compound & system & theory & remark & energy difference from the polar Pca2_1 film, E − E$_{film}$(Pca2_1) [meV per formula unit] \\
\hline
tetragonal (P42/nmc) Hf0.5Zr0.5O2 with Al on 6.25% of the cation sites and compensating vacancies on 1.56% of the O sites & clamped to the polar phase's (111) plane at +1% biaxial strain, in its own lowest orientation, one quasi-random Hf15Zr15Al2O63 cell & r²SCAN+rVV10 & this method missed its lab check; the tetragonal cell is distorted, and is tetragonal only on average & 15.3 \\